* CoGaAl2 in Cmcm, -3% biaxial strain in the (010) plane: r²SCAN calculated band gap 0.00 eV
* rhombohedral Ta₃Ti₅ in No. 155: LAK density of states within about 0.2 eV of the Fermi level 1.331 states/eV per atom
* monoclinic GeClBr in No. 12, at a pressure of 6 GPa: GAM hole mass (harmonic mean over directions) 0.808 m_e
* monoclinic YHfTi₂N₄ in No. 10: PET-OMat-S (machine-learned potential) volume 11.3 Å³ per atom